DFT results

AcNaK₂Br₆ [#14] by r²SCAN+rVV10 → mean atoms-in-molecules (AIM) basin volume for K 22.4 Å³, mean atoms-in-molecules (AIM) basin volume for Na 9.6 Å³, mean atoms-in-molecules (AIM) basin volume for Ac 25.2 Å³, mean atoms-in-molecules (AIM) basin volume for Br 44.4 Å³